Calculated properties

According to r²SCAN on HSE06 geometries, Ga replacing Zr complexed with Nb replacing Zr in monoclinic ZrO2 [P21/c] (charge -1, spin 1/2, about C1 symmetry, nucleus: O with 1 Nb at 2.13 Å and 3 Zr at 2.16 to 2.28 Å, 2.13 Å from the atom with the most spin) (remark: in a test radical the isotropic part was over 25% off the all-electron value) has an isotropic ¹⁷O hyperfine coupling a of -1.36 MHz and an axial ¹⁷O hyperfine coupling b (A∥ = a + 2b) of -2.28 MHz.
According to r²SCAN on HSE06 geometries, Mg replacing Al complexed with interstitial H in θ-Al2O3 (charge -1, spin 1/2, on the Al site with 6 O at a mean 1.93 Å, about C1 symmetry, nucleus: O with 1 H at 1.43 Å, 2 Al at 1.75 to 1.87 Å and 1 Mg at 2.06 Å, 1.43 Å from the atom with the most spin) (remark: this charge is never the stable one; in a test radical the isotropic part was over 25% off the all-electron value) has an isotropic ¹⁷O hyperfine coupling a of -181 MHz and an axial ¹⁷O hyperfine coupling b (A∥ = a + 2b) of -35.3 MHz.
According to HSE, Lu replacing Hf complexed with Nb replacing Hf in monoclinic HfO2 [P21/c] (charge -1, spin 1/2, about C1 symmetry, nucleus: O with 1 Nb at 2.02 Å and 2 Hf at 2.07 to 2.12 Å, 2.02 Å from the atom with the most spin) has an isotropic ¹⁷O hyperfine coupling a of 3.69 MHz, an axial ¹⁷O hyperfine coupling b (A∥ = a + 2b) of -3.72 MHz, a net spin on the atom (in its Voronoi cell) of 0.030 electrons and a net p spin on the atom (in its PAW sphere) of 0.003 electrons.